compound  symmetry  method  calculated energy gap [eV]
NiAgIn  F-43m  DFT-HSE06  0.00
cubic CaLaAuZn  F-43m  SCAN  0.00